Computed values

| Formula | Case | Functional | Remark | net N growth per cycle at 100 °C [atoms/nm²] | net Ta growth per cycle at 100 °C [atoms/nm²] | net N growth per cycle at 300 °C [atoms/nm²] | net Ta growth per cycle at 300 °C [atoms/nm²] | net N growth per cycle at 400 °C [atoms/nm²] | net Ta growth per cycle at 400 °C [atoms/nm²] |
|---|---|---|---|---|---|---|---|---|---|
| thermal ALD of TaN on N-terminated ε-TaN(10-11) from TaCl5, then NH3 | doses: 10 Pa for 2 s then 100 Pa for 10 s, with 5 s purges | a mean-field microkinetic model on RPBE//rev-vdW-DF2 (worse than guessing on published processes) | this model missed its lab check; the model lacks some of a nitride's states, so a lack of growth may be false; no growth of TaN; that may be false, as this functional puts deposition too far uphill | 0.00 | 0.00 | 0.15 | 0.091 | -0.073 | -0.073 |